Simulation summary

| Compound | Space group | Case | Functional | Remark | Result |
|---|---|---|---|---|---|
| gas-phase ion-pair formation e⁻ + HfMe(NMe2)2 → HfMe(NMe2)⁻ + NMe2⁺ (rearranged) + e⁻ | - | - | r2SCAN-D4//ωB97X-D3(BJ) | not checked against measurements | thermodynamic threshold energy at 0 K 9.64 eV |
| rhombohedral AlLaO3 | - | Sn-on-Al substitution (Sn(Al)), charge state -1 | DFT-r2SCAN | such values missed their lab check | initial-state O 1s core-level shift (CLS) in binding energy vs. pristine bulk, mean over 2 atoms 2.1 Å from the defect centre -0.03 eV; O 1s BE(defective) − BE(pristine), initial state only, 2-atom mean for the lower-valued of 2 kinds of site at 2.2 Å from the defect centre -0.70 eV; initial-state ΔE_B(O 1s) w.r.t. perfect crystal (avg. of 2 atoms at r = 2.2 Å from defect center, higher-valued of 2 site types at this r) -0.28 eV; initial-state O 1s core-level shift (CLS) in binding energy vs. pristine bulk, mean over 2 atoms 4.5 Å from the defect centre -0.45 eV |
| surface reaction OCCH2CO_ads → CH2CO_ads + CO_ads over Ir(100) | - | - | harmonic transition-state theory on r2SCAN+rVV10//rev-vdW-DF2 | the same calculation in rev-vdW-DF2 missed its lab check on barriers | decadic logarithm of the forward rate coefficient in s⁻¹ at 200 °C 7.5; decadic logarithm of the forward rate coefficient in s⁻¹ at 300 °C 8.7; decadic logarithm of the forward rate coefficient in s⁻¹ at 400 °C 9.5; common logarithm of the rate constant of the back reaction in s⁻¹ per site, at 300 °C and unit coverages -3.5 |
| low-density amorphous InGaZnO4 (5.53 g/cm³) | - | O atom (bonded to 1 Ga and 2 Zn; 2.99 Å from the defect) at two interstitial H from a split H2 (charge 0; as one H on metal and a hydroxyl; the metals nearest to either H are Zn at 1.7 Å, Zn at 1.7 Å, Zn at 2.3 Å, Ga at 2.4 Å and Ga at 2.6 Å) | DFT-r2SCAN | not checked against measurements; a learned potential made the glass; with the core hole its sign may differ | initial-state O 1s binding energy relative to the average for oxygen in the defect-free film -0.67 eV; defect-induced initial-state shift in the O 1s binding energy of the same atom -0.53 eV |
| amorphous oxide of In and Ga in the atomic ratio 3:1 | - | In atom (bonded to 6 O; 3.14 Å from the defect) at interstitial H (charge -1; as H on metal; nearest metals In at 1.8 Å, In at 1.9 Å, Ga at 2.8 Å, In at 3.1 Å and In at 3.4 Å) | DFT-r2SCAN | not checked against measurements; a learned potential made the glass; usually not the lowest form at this charge; without the cell's charged background, about 0.2 eV higher per unit of positive charge; with the core hole its sign may differ | initial-state In 1s binding energy relative to the average for indium in the defect-free film -0.36 eV; defect-induced initial-state shift in the In 1s binding energy of the same atom -0.04 eV |
| bixbyite In2O3 | #206 | Ga-Ga pair (Ga(In)–Ga(In)), ground-state configuration in each charge state | DFT-HSE06 | the pair may not be bound; not checked against measurements | lowest eigenvalue of the elastic dipole tensor in charge state 0 (positive for lattice expansion) -18.9 eV; intermediate eigenvalue of the elastic dipole tensor in charge state 0 (positive for lattice expansion) -18.2 eV; maximum eigenvalue of the elastic dipole tensor P_ij for q = 0 (positive = expansive) -14.7 eV |
| O interstitial in amorphous In-Zn-O (In:Zn = 1:1) | - | - | HSE06 (relaxed in HSE06) | a learned potential made the glass; not checked against measurements, and a related check on crystals missed | spread (standard deviation) of the effective U across sites 0.30 eV |
| rutile SnO2(110), hydroxylated with 4.7 terminal OH/nm² and 4.7 bridging OH/nm² | - | reaction OH* + N2H4 → NHNH2* + H2O (surface group's replacement), surface supercell of 1.29 nm² | r2SCAN+rVV10 | charge probably enters the slab's conduction band, so it's sensitive to the k-mesh and method; sensitive to the slab's thickness | net charge of the reacting Sn atom from Bader analysis of the transition state 2.49 e; net charge of the reacting O atom from Bader analysis of the transition state -1.27 e; net charge of the reacting N atom from Bader analysis of the transition state -0.54 e; net charge of the reacting H atom from Bader analysis of the transition state 0.63 e |